Compound	Space group	Case	Theory	Remark	Result
α-aluminium oxide	R-3c	complex formed by H in an interstitial position and Mg on the Al site, charge 0	DFT (r2SCAN)	such values missed their lab check	initial-state ΔBE(O 1s) vs. defect-free crystal (single atom at r = 2.8 Å from defect center) -0.61 eV; initial-state ΔBE(O 1s) vs. defect-free crystal (single atom at r = 2.9 Å from defect center) 0.08 eV; initial-state ΔBE(O 1s) vs. defect-free crystal (single atom at r = 3.6 Å from defect center) 0.04 eV; initial-state ΔBE(O 1s) vs. defect-free crystal (single atom at r = 4.7 Å from defect center) 0.19 eV; initial-state ΔBE(O 1s) vs. defect-free crystal (single atom at r = 5.0 Å from defect center) -0.23 eV
free-standing (01-11) film of 6 cation layers cut from hexagonal (P-3m1) La2O3	-	indexed on a 3.9 × 3.9 × 6.1 Å cell, 2×1 cell, with 1 × (O replaced by 2 F) on each face per 55 Å² cell	r2SCAN+rVV10	not checked against measurements	effective coordination number (ECN) in cation layer 1 from the surface, top and bottom averaged 5.5; effective coordination number (ECN) in cation layer 2 from the surface, top and bottom averaged 6.0; effective coordination number (ECN) in cation layer 3 from the surface, top and bottom averaged 5.9
amorphous SiO2 surface bearing 4.1 OH per square nanometre	-	etch step (*O)3Si(OH) + HCl(g) → (*O)3SiCl + H2O(g) (HCl replacing OH), at a site where one Si atom starts bonded to O at 1.60, O at 1.63, O at 1.64, O at 1.64 Å, 1.45 nm² cell	r2SCAN+rVV10	this method missed its lab check on barriers; one patch of a glass that a learned potential made; one site of one small amorphous model; the surface is metastable, as it has a lower form	barrier height measured from the adsorbed state 1.11 eV; relative energy of the transition state, with the separated reactants as zero 0.72 eV; ETS − E_products(ads) 0.71 eV
Al0.67Sc0.33N (wurtzite), Y content 16.7% of cation sites	-	(0001) film at -2% biaxial strain, one quasi-random Al24Sc16Y8N48 cell	r2SCAN+rVV10	not checked against measurements	ε11^S (static, ⊥ c) 10.49; clamped static relative permittivity along the c axis 13.98
SiH3Br* → SiH3* + Br* on W(110)	-	-	r2SCAN+rVV10//rev-vdW-DF2	the same calculation in rev-vdW-DF2 missed its lab check; it probably has a faster way to split; the saddle is mainly another motion than the bond's breaking; further bonds break past the saddle	barrier height from the adsorbed reactant to the transition state 0.14 eV; ETS relative to the gas-phase reactant -3.11 eV
Ru(10-15)-mediated conversion of Ru(acac)(CO)2* to Ru(CO)2* and acac*	-	acac: acetylacetonate	RPBE//rev-vdW-DF2	this method puts whole depositions too far uphill	reaction energy with each species adsorbed separately -0.64 eV
gas-phase dissociative electron attachment e⁻ + Ir(acac)(cod) → Ir(cod) + acac⁻	-	acac: acetylacetonato, cod: 1,5-cyclooctadiene	r2SCAN-D4//ωB97X-D3(BJ)	not checked against measurements	thermochemical reaction threshold ΔE(0 K) 2.44 eV
the reaction C2H4* → CH2CH* + H* on Al/Sc-terminated Al3Sc(111) precovered with 13.8 N per nm²	-	1.16 nm² cell	rev-vdW-DF2	not checked against measurements; the surface itself rearranges; the layer rearranges into a lower form than its reference; the layer rearranges into a higher form than its reference, and a lower one may exist; the layer has a lower arrangement that the search missed; the layer is metastable	reaction energy with each species adsorbed separately -0.31 eV
SiH3 adsorbed on Si-terminated tetragonal WSi2(112)	-	1.24 nm² cell	rev-vdW-DF2	-	work function at a coverage of 7.2 per nm² 4.87 eV; average Bader charge per adsorbate at a coverage of 7.2 nm⁻² -0.01 e; work function at a coverage of 9.6 per nm² 4.74 eV; average Bader charge per adsorbate at a coverage of 9.6 nm⁻² -0.08 e
glassy InGaZnO4	-	Ga atom (bonded to 5 O; 3.64 Å from the defect) at interstitial H (charge -1; as H on metal; nearest metals In at 1.7 Å, Ga at 2.4 Å, In at 2.6 Å, In at 3.1 Å and In at 3.2 Å)	LAK on r2SCAN geometries	such values missed their lab check; a learned potential made the glass; usually not the lowest form at this charge	⁷¹Ga quadrupolar coupling constant C_Q -21.8 MHz
RuAl (ruthenium monoaluminide)	Pm-3m	step along [010] on the Al-terminated (100) surface, unreconstructed, one layer high, from the vicinal (401) surface with terraces 11.9 Å wide, second lowest-energy edge termination in PBEsol at midway chemical potentials, whose least coordinated atom is Al with 8 neighbours, with 0.5 fewer Al atoms per period than the crystal and its terraces would have	r2SCAN+rVV10 on rescaled PBEsol geometries	this method missed its lab check	step-edge formation energy per repeat (Δμ at the centre of the window between the elemental limits) 1202 meV; formation energy per unit length of step edge (chemical potentials centered between the pure-element bounds) 403.2 meV/Å; step formation energy per period in the Ru-rich limit (μ_Ru of pure Ru) 852 meV; step formation energy per period in the Al-rich limit (μ_Al of pure Al) 1552 meV
gaseous V(SiH3)Cl3	-	-	PBE0-D3(BJ)	-	permanent dipole moment 0.78 D; HOMO energy, E_HOMO -7.75 eV; calculated H-L gap 3.77 eV; ZPE correction to the electronic energy 74.7 kJ mol⁻¹; standard-state entropy at 298 K 409 J/(mol K); harmonic frequency of the strongest IR band 825 1/cm
gaseous SnCl3(OPh)⁺	-	doublet, cation of: trichloro(phenoxo)tin	ωB97X-D3(BJ)	-	maximum Cl–Sn–O valence angle 104 deg
free-standing (111) slab of polar orthorhombic (Pca21) ZrO2 with 5 cation layers	-	polar axis c, with 4 H2O taken up on each face per 46 Å² cell	r2SCAN+rVV10	not checked against measurements	mean cation Bader charge QB in cation layer 1 from the positively polarised surface 2.68 e; mean cation Bader charge QB in cation layer 2 from the positively polarised surface 2.68 e; mean cation Bader charge QB in cation layer 3 from the positively polarised surface 2.68 e; mean cation Bader charge QB in cation layer 4 from the positively polarised surface 2.68 e; mean cation Bader charge QB in cation layer 5 from the positively polarised surface 2.69 e
reaction of adsorbed Mo(CH2CHCH2) with adsorbed H to give adsorbed Mo and adsorbed CH3CHCH2 on the (111) surface of molybdenum	-	-	harmonic transition-state theory on RPBE//rev-vdW-DF2	the saddle is only one stage's, and another may be higher; DFT didn't follow the whole path; the saddle is mainly another motion than the bond's breaking	log10(kf/s⁻¹) at 200 °C, per site at unit coverages 0.3; log10(kf/s⁻¹) at 300 °C, per site at unit coverages 2.7; log10(kf/s⁻¹) at 400 °C, per site at unit coverages 4.3; 300 °C reverse rate constant per site at unit coverages, log10(k/s⁻¹) 9.2
gaseous SeHEt	-	name: ethylhydridoselenium	ωB97X-D3(BJ)	-	zero-point vibrational energy 2.018 eV
aqueous cleavage of the Si-O bond of SiF2-O in the ring SiF2O(SiH2O)4 (a cluster model of SiO2) by HF	-	3 further explicit waters, etchant at 1 mol/L, associative path	LC-ωPBE-D3(BJ)/SMD//B3LYP-D4	this method missed its lab check; the change with temperature is unreliable	decadic logarithm of the Eyring–Polanyi rate per bond in s⁻¹ at 80 °C with etchant at 1 mol dm⁻³ 4.1
Al4 Ca1	I4/mmm	random substitution of aluminum by calcium, 6.0 per 100 lattice sites, or 8% of the Al sites	DFT-PBEsol	the lattice partly rebuilt itself on relaxing	density of states at the Fermi level 0.38 states/(eV atom)
bare Ir(111) surface	-	Cl atom (bonded to 3 Ir of the surface; one of 2 alike) of reacted Cl2 (split into 2 × Cl (on Ir)), coverage 0.98 per nm²	r2SCAN on r2SCAN+rVV10 geometries	other products may be lower	ground-state q_Bader(Cl) -0.36 e; q_Bader(Cl) with the core hole (hole charge included) 0.01 e; core-hole-induced increase in the adsorbate's Bader electron count (overestimates CT) 0.65
the reaction Al(CH3)* + H* → Al* + CH4* on Rh(111)	-	-	RPBE//rev-vdW-DF2	-	activation energy relative to the separately adsorbed reactants 1.71 eV
peroxide center from intrinsic hole trapping (q = +2) in amorphous indium-gallium-zinc oxide with a metal atom ratio of 1:3:2	-	mean over sites at the top of the valence band	hybrid DFT (HSE06)	a learned potential made the glass; not checked against measurements, and a related check on crystals missed	(0/2+) level's depth below the conduction band minimum 2.12 eV; (0/2+) level relative to the valence band maximum 0.71 eV
reaction of SiHCl3 with HCOOH to form SiCl3OCHO and H2 in the gas phase	-	-	ωB97X-D3(BJ)	-	ΔrS(298 K, 1 bar) -43.8 J/(mol K); reaction zero-point energy change ΔE_ZPE -20.7 kJ mol⁻¹
AlCl2 + CuCl → AlCl3 + Cu reaction with all species adsorbed on Al-terminated θ-CuAl2(001)	-	-	harmonic transition-state theory on RPBE//rev-vdW-DF2	the surface itself rearranges; a lower minimum than the products' lies just after the saddle	300 °C reverse rate constant per site at unit coverages, log10(k/s⁻¹) 9.5
Pca2₁ Hf0.5Zr0.5O2 with 6.25% Ti on the cation sites	-	(111) film at +3% biaxial strain, one quasi-random Hf15Zr15Ti2O64 cell	r2SCAN+rVV10	not checked against measurements; linear only in small fields	tr(ε^S)/3 (static, relative) 35.6; out-of-plane static dielectric constant at fixed strain 35.9; κ along the long axis a (static, fixed strain) 22.5; strain-clamped static dielectric constant εbb 34.1; clamped static relative permittivity along the polar axis c 50.1